Computed values

| Compound | System | Theory | Remark | Energy difference ΔE relative to the polar phase [meV per 4-atom cell] |
|---|---|---|---|---|
| monolayer PbGeSSe adopting the SnS structure, with Ge and S located above Pb and Se | in a form with the polar displacement along the diagonal, on its own relaxed lattice | r²SCAN | not checked against measurements | 62.99 |
| an SnS-type monolayer of SiTe | in a form with no polar shift, on its own relaxed lattice | DFT-LDA | not checked against measurements; the gap closes away from the polar form, so it's sensitive to the k-mesh; the gap closes, so it's sensitive to the k-mesh | 28.52 |
| an SnS-type monolayer of PbSe | in a form with no polar shift, on the polar form's lattice | r²SCAN | not checked against measurements; it has no polar well | 0.00 |
| Janus monolayer Si2SeTe of SnS type with Si–Se in the top sublayer and Si–Te in the bottom sublayer | in a form that is relaxed from a start with the two planes slid opposite ways, and the metals close together between the chalcogens, on the polar form's lattice | r²SCAN | not checked against measurements; the gap closes away from the polar form, so it's sensitive to the k-mesh | -590.27 |
| an SnS-type monolayer of SnTe | at +1% biaxial strain, in a form that is relaxed from a start with the two planes slid opposite ways, and the metals close together between the chalcogens, on the polar form's lattice | DFT-LDA | not checked against measurements; the gap closes, so it's sensitive to the k-mesh | 265.29 |
| monolayer SnGeSeTe adopting the SnS structure, with Ge and Te located above Sn and Se | in a form with the polar displacement along the diagonal, on its own relaxed lattice | GGA-PBEsol | not checked against measurements | 0.61 |
| an SnS-type monolayer of SiGeTe2 (Si and Te above, Ge and Te below) | in a form that is relaxed from a start with the two planes slid opposite ways, and the metals close together between the chalcogens, on the polar form's lattice | r²SCAN | not checked against measurements; the gap closes away from the polar form, so it's sensitive to the k-mesh; the gap closes, so it's sensitive to the k-mesh | -279.02 |
| SnS-type monolayer of PbGeS2 (Ge and S above, Pb and S below) | in a form with no polar shift, on the polar form's lattice | HSE06 on r2SCAN+rVV10 geometries | not checked against measurements | 273.18 |
| an SnS-type monolayer of Pb2SSe (Pb and S above, Pb and Se below) | in a form with no polar shift, on the polar form's lattice | r2SCAN+rVV10 | not checked against measurements | 3.08 |
| single-layer GeTe with the SnS-type structure | in a form with the polar displacement along the diagonal, on its own relaxed lattice | DFT-LDA | not checked against measurements; the gap closes, so it's sensitive to the k-mesh | 2.59 |
| single-layer GeS with the SnS-type structure | at +2% biaxial strain, in a form that is relaxed from a start with the two planes slid opposite ways, and the metals close together between the chalcogens, on the polar form's lattice | GGA-PBEsol | not checked against measurements | 63.99 |